First-principles data

crystal & case & functional & remark & Bader effective charge of hafnium in the ground state [e] & final-state Bader charge of Hf, including the core-hole charge [e] & max–min spread in initial-state Hf 4f7/2 chemical shifts among like atoms [eV] \\
\hline
pristine monoclinic HfO2(-111) & surface Hf atom (bonded to 6 O, and to F of the adsorbate; 1.2 Å below the adsorbate-free surface's top heavy atom; one of 3 alike) beside reacted MoF6 (split into F5Mo (on Hf and O) and F (on Hf)), coverage 0.76 per nm² & r2SCAN on r2SCAN+rVV10 geometries & other products may be lower & 2.66 & 2.82 & 0.22 \\